Simulation summary

Crystal & Symmetry & Functional & Result \\
\hline
ZrLaS$_{3}$ & Cmcm, #63 & r²SCAN & stiffness coefficient c$_{44}$ 29.8 GPa; stiffness coefficient c$_{55}$ 51.1 GPa; stiffness coefficient c$_{66}$ 66.7 GPa \\
Y$_{6}$Ge$_{2}$SbSe$_{3}$ & C2/m, #12 & r2SCAN+rVV10 & reflectance at 450 nm 34 %; reflectance at 550 nm 33 %; reflectance at 633 nm 36 %; reflectance at 650 nm 37 % \\
NiTiBaAs$_{2}$ & I$\bar{4}$m2, #119 & r2SCAN with spin–orbit coupling & valence-band spin-splitting energy 0.00 meV; valence-band spin-splitting coefficient α 0.07 eV Å; conduction-band spin splitting 16 meV \\
Pd5Cu2Si & Pbam & r²SCAN & mean ε2 over 800–2500 nm (interband only, no Drude term) 47 \\